Simulation summary

Within SevenNet-0 (machine-learned potential), Hf3Si4C7 in R3m is found to have a Hill shear modulus of 60.77 GPa, a VRH Young's modulus of 164.9 GPa, an elastic tensor component C11 of 313.2 GPa, an elastic tensor component C12 of 143.1 GPa, an elastic tensor component C13 of 118.8 GPa and an elastic tensor component C33 of 337.4 GPa. Within MACE-MPA-0 (machine-learned potential), SrFeIrP2 in I-4m2 is found to have a Hill shear modulus of 32.90 GPa, a VRH Young's modulus of 87.32 GPa, an elastic tensor component C11 of 177.8 GPa, an elastic tensor component C12 of 47.03 GPa, an elastic tensor component C13 of 60.35 GPa and an elastic tensor component C33 of 94.97 GPa. Within HSE06+D3(BJ), La3H2FCl6 in Cm is found to have a Hill shear modulus of 20.15 GPa, a VRH Young's modulus of 50.52 GPa, a maximum phonon frequency at Γ (simulation cell) of 1148 cm⁻¹, an energy of mixing ΔE_mix (reference states: LaHCl2 and LaFCl2, both in space group R3m) of 2.304 meV per atom and a Poisson's ratio (Voigt–Reuss–Hill average) of 0.254. Within PET-OMat-S (machine-learned potential), HgAl2SeTe3 in P1 is found to have a Hill shear modulus of 16.82 GPa, a VRH Young's modulus of 41.93 GPa, a Poisson's ratio (Voigt–Reuss–Hill average) of 0.246, a speed of sound (longitudinal, polycrystalline) of 3.072 km s⁻¹, a polycrystalline shear wave velocity of 1.783 km s⁻¹ and an elastic-constant Debye temperature TD of 185.3 K. Within PET-OMAD-S (machine-learned potential), Ir4Bi4TeSe3 in R3 is found to have a Hill shear modulus of 69.84 GPa, a VRH Young's modulus of 176.6 GPa, an elastic tensor component C11 of 218.0 GPa, an elastic tensor component C12 of 81.81 GPa, an elastic tensor component C13 of 81.00 GPa and an elastic tensor component C33 of 201.4 GPa. PtPdPb4 in P4/mmm was studied in PET-OMAD-S (machine-learned potential), where its Hill shear modulus equals 15.78 GPa, its VRH Young's modulus equals 43.67 GPa, its elastic tensor component C11 equals 83.30 GPa, its elastic tensor component C12 equals 61.01 GPa, its elastic tensor component C13 equals 44.65 GPa and its elastic tensor component C33 equals 98.56 GPa. Within PET-OMat-S (machine-learned potential), InGa2As2Sb in P3m1 is found to have a Hill shear modulus of 25.27 GPa, a VRH Young's modulus of 64.15 GPa, an elastic tensor component C11 of 76.28 GPa, an elastic tensor component C12 of 28.48 GPa, an elastic tensor component C13 of 27.94 GPa and an elastic tensor component C33 of 98.95 GPa. VRuSb in F-43m (lattice fixed to that of VFeSb) was studied in PET-OMat-S (machine-learned potential), where its Hill shear modulus equals 47.09 GPa, its VRH Young's modulus equals 133.6 GPa, its elastic tensor component C11 equals 344.7 GPa, its elastic tensor component C12 equals 238.7 GPa, its elastic tensor component C44 equals 43.49 GPa and its Poisson's ratio (Voigt–Reuss–Hill average) equals 0.419. ZrRu6P4 in P-6m2 was studied in PET-OMAD-S (machine-learned potential), where its Hill shear modulus equals 98.06 GPa, its VRH Young's modulus equals 260.1 GPa, its elastic tensor component C11 equals 422.4 GPa, its elastic tensor component C12 equals 168.7 GPa, its elastic tensor component C13 equals 181.0 GPa and its elastic tensor component C33 equals 347.5 GPa. Sr2CaF6 in Immm was studied in SevenNet-0 (machine-learned potential), where its Hill shear modulus equals 31.58 GPa, its VRH Young's modulus equals 82.29 GPa, its maximum phonon frequency at Γ (simulation cell) equals 327.9 cm⁻¹, its Poisson's ratio (Voigt–Reuss–Hill average) equals 0.303, its speed of sound (longitudinal, polycrystalline) equals 5.400 km s⁻¹ and its polycrystalline shear wave velocity equals 2.871 km s⁻¹. Within MACE-MPA-0 (machine-learned potential), Ta2WNbC4 in Cmmm is found to have a Hill shear modulus of 184.2 GPa, a VRH Young's modulus of 476.4 GPa, a Poisson's ratio (Voigt–Reuss–Hill average) of 0.293, a speed of sound (longitudinal, polycrystalline) of 6.989 km s⁻¹, a polycrystalline shear wave velocity of 3.782 km s⁻¹ and an elastic-constant Debye temperature TD of 563.9 K. P2SSe2 in R-3m was studied in rVV10, where its Hill shear modulus equals 28.28 GPa, its VRH Young's modulus equals 69.90 GPa, its elastic tensor component C11 equals 130.5 GPa, its elastic tensor component C12 equals 25.15 GPa and its elastic tensor component C13 equals 20.40 GPa. Within HSE06, MnBi2O6 in P-31m (remark: not the ground state; doubtful) is found to have a Hill shear modulus of 44.01 GPa, a VRH Young's modulus of 116.4 GPa, an elastic tensor component C11 of 228.8 GPa, an elastic tensor component C12 of 129.5 GPa, an elastic tensor component C13 of 62.50 GPa and an elastic tensor component C33 of 113.8 GPa. AgCu2AsSe4 in I-42m was studied in MACE-MPA-0 (machine-learned potential), where its Hill shear modulus equals 14.13 GPa, its VRH Young's modulus equals 38.77 GPa, its elastic tensor component C11 equals 65.98 GPa, its elastic tensor component C12 equals 47.92 GPa, its elastic tensor component C13 equals 42.99 GPa and its elastic tensor component C33 equals 57.66 GPa. Within PBEsol, CdSiSb2 in I-42d is found to have a Hill shear modulus of 24.27 GPa, a VRH Young's modulus of 62.87 GPa, an elastic tensor component C11 of 74.97 GPa, an elastic tensor component C12 of 39.39 GPa and an elastic tensor component C13 of 41.03 GPa. Within PET-MAD-S 1.6 (machine-learned potential), Cd5S2Se2Te in R3m is found to have a Hill shear modulus of 28.38 GPa, a VRH Young's modulus of 74.56 GPa, an elastic tensor component C11 of 101.2 GPa, an elastic tensor component C12 of 48.56 GPa, an elastic tensor component C13 of 48.65 GPa and an elastic tensor component C33 of 106.1 GPa. LiZn2AlSe4 in I-42m was studied in MACE-MPA-0 (machine-learned potential), where its Hill shear modulus equals 23.32 GPa, its VRH Young's modulus equals 60.28 GPa, its elastic tensor component C11 equals 66.53 GPa, its elastic tensor component C12 equals 36.44 GPa, its elastic tensor component C13 equals 40.30 GPa and its elastic tensor component C33 equals 69.25 GPa. Within LDA, PbSiS2Se2 in C2 (remark: doubtful: it relaxed to a cell whose proportions differ from the given one's by over 8%) is found to have a Hill shear modulus of 11.85 GPa, a VRH Young's modulus of 30.38 GPa, a Poisson's ratio (Voigt–Reuss–Hill average) of 0.282, a speed of sound (longitudinal, polycrystalline) of 2.782 km s⁻¹ and a polycrystalline shear wave velocity of 1.532 km s⁻¹. Within PBEsol, Na2SnZrS4 in P2/m is found to have a Hill shear modulus of 29.93 GPa, a VRH Young's modulus of 73.50 GPa, a Poisson's ratio (Voigt–Reuss–Hill average) of 0.228, a speed of sound (longitudinal, polycrystalline) of 4.775 km s⁻¹, a polycrystalline shear wave velocity of 2.835 km s⁻¹ and an elastic-constant Debye temperature TD of 336.6 K. BaPt4In in F-43m was studied in PET-OMat-S (machine-learned potential), where its Hill shear modulus equals 32.28 GPa, its VRH Young's modulus equals 88.81 GPa, its elastic tensor component C11 equals 164.9 GPa, its elastic tensor component C12 equals 96.15 GPa, its elastic tensor component C44 equals 30.95 GPa and its Poisson's ratio (Voigt–Reuss–Hill average) equals 0.376. CaBi2SnO6 in R3 was studied in PBEsol, where its Hill shear modulus equals 33.23 GPa, its VRH Young's modulus equals 89.08 GPa, its elastic tensor component C11 equals 166.1 GPa, its elastic tensor component C12 equals 113.5 GPa and its elastic tensor component C13 equals 53.25 GPa. Within MACE-MPA-0 (machine-learned potential), Ta2V3C2N3 in P-6m2 is found to have a Hill shear modulus of 94.44 GPa, a VRH Young's modulus of 253.6 GPa, an elastic tensor component C11 of 446.6 GPa, an elastic tensor component C12 of 196.6 GPa, an elastic tensor component C13 of 155.8 GPa and an elastic tensor component C33 of 512.5 GPa. CaLaPt4 in Immm was studied in PET-OMat-S (machine-learned potential), where its Hill shear modulus equals 29.89 GPa, its VRH Young's modulus equals 81.42 GPa, its Poisson's ratio (Voigt–Reuss–Hill average) equals 0.362, its speed of sound (longitudinal, polycrystalline) equals 3.419 km s⁻¹, its polycrystalline shear wave velocity equals 1.591 km s⁻¹ and its elastic-constant Debye temperature TD equals 189.0 K. CaCu4Cd in F-43m was studied in MACE-MPA-0 (machine-learned potential), where its Hill shear modulus equals 32.97 GPa, its VRH Young's modulus equals 86.54 GPa, its elastic tensor component C11 equals 112.3 GPa, its elastic tensor component C12 equals 59.07 GPa, its elastic tensor component C44 equals 38.05 GPa and its Poisson's ratio (Voigt–Reuss–Hill average) equals 0.312. Within PET-OMat-S (machine-learned potential), In2AuSn2 in P3m1 is found to have a Hill shear modulus of 7.33 GPa, a VRH Young's modulus of 20.79 GPa, an elastic tensor component C11 of 47.92 GPa, an elastic tensor component C12 of 36.67 GPa, an elastic tensor component C13 of 40.26 GPa and an elastic tensor component C33 of 57.53 GPa. Within PET-MAD-S 1.6 (machine-learned potential), In5GaN6 in C222 is found to have a Hill shear modulus of 60.74 GPa, a VRH Young's modulus of 160.0 GPa, a Poisson's ratio (Voigt–Reuss–Hill average) of 0.317, an empirical-model Hv of 9.171 GPa, a speed of sound (longitudinal, polycrystalline) of 5.775 km s⁻¹ and a polycrystalline shear wave velocity of 2.988 km s⁻¹. Within PET-OMat-S (machine-learned potential), Y2NbVO8 in I-4 is found to have a Hill shear modulus of 36.28 GPa, a VRH Young's modulus of 99.82 GPa, a maximum phonon frequency at Γ (simulation cell) of 786.0 cm⁻¹, a Poisson's ratio (Voigt–Reuss–Hill average) of 0.376, a speed of sound (longitudinal, polycrystalline) of 6.056 km s⁻¹ and a polycrystalline shear wave velocity of 2.702 km s⁻¹. Within PBEsol, barium fluorosilicate in R-3m is found to have a Hill shear modulus of 27.63 GPa, a VRH Young's modulus of 72.02 GPa, an elastic tensor component C11 of 102.4 GPa, an elastic tensor component C12 of 42.34 GPa and an elastic tensor component C13 of 32.07 GPa. Within PBEsol, Mg3Mn2HgSe6 in P3m1 (remark: not the ground state) is found to have a Hill shear modulus of 13.29 GPa, a VRH Young's modulus of 36.68 GPa, an elastic tensor component C11 of 71.14 GPa, an elastic tensor component C12 of 45.39 GPa, an elastic tensor component C13 of 38.48 GPa and an elastic tensor component C33 of 70.50 GPa. Ti2NbPt in Fm-3m was studied in SevenNet-0 (machine-learned potential), where its Hill shear modulus equals 10.14 GPa, its VRH Young's modulus equals 29.83 GPa, its elastic tensor component C11 equals 182.8 GPa, its elastic tensor component C12 equals 170.5 GPa, its elastic tensor component C44 equals 14.15 GPa and its Poisson's ratio (Voigt–Reuss–Hill average) equals 0.471. Within PBEsol, ReAlPb in I4mm is found to have a Hill shear modulus of 95.42 GPa, a VRH Young's modulus of 233.1 GPa, an elastic tensor component C11 of 272.2 GPa, an elastic tensor component C12 of 107.7 GPa, an elastic tensor component C13 of 86.21 GPa and an elastic tensor component C33 of 182.2 GPa. strontium hafnium selenide in P-1 was studied in PBEsol, where its Hill shear modulus equals 17.38 GPa, its VRH Young's modulus equals 44.68 GPa, its Poisson's ratio (Voigt–Reuss–Hill average) equals 0.285, its speed of sound (longitudinal, polycrystalline) equals 3.049 km s⁻¹ and its polycrystalline shear wave velocity equals 1.671 km s⁻¹.